Computed values

Within r²SCAN, the (11-20) surface of TiCuAl (space group P3m1) (6.9 Å film) is found to have an E_vac − E_F of 3.7 eV.
When GaSe (phase not stated) is measured, the electron mass is 0.17 m_e (in the basal plane, direct-gap conduction band minimum). Within rev-vdW-DF2, GaSe (gallium(II) selenide) (space group C2/m, #12) is found to have an electron effective mass of 0.23 mₑ.
Within GGA-PBE, neutral Ptᵢ in Na2 O2 Pt1 (space group Immm, #71) (under -1.2% of biaxial strain in the (001) plane, 35-atom cell) is found to have a maximum host-atom displacement of 0.247 Å.
Within LAK, Hg_Li (site 2 of 2) in Li2 Nb1 O6 Ta1 (space group R3, #146) (1 in 8) (remark: doubtful: it includes the strain energy of another functional's geometry) is found to have a substitutional energy of 6.7 eV.
the (100) Pd1 Pt1 Si1 surface (space group I4̄m2, #119) (12.1 Å film) was studied in DFT-LDA, where its E_vac − E_F equals 5.3 eV.
Within GGA-PBE, Zr substituting for In in CdIn2O4 (space group I41/amd) (1 in 8) is found to have an a of 6.619 Å, a lattice constant c of 9.375 Å, a mean dopant–neighbour distance over the 6 closest atoms of 2.138 Å and a relative change in volume per atom of 1.102 %.
Ba1 Na1 O6 Pb1 Re1 (space group F4̄3m, #216) was studied in WC (remark: doubtful: the cell and its end members may not have kept one structure), where its ΔH_mix relative to NaBa₂ReO₆ (Fm3̄m) and NaPb₂ReO₆ (Fm3̄m) equals -1.850 meV atom⁻¹.
Cu1 O8 Sn6 Zn1 (space group I4mm, #107) was studied in rev-vdW-DF2, where its computed bandgap energy equals 0.0 eV.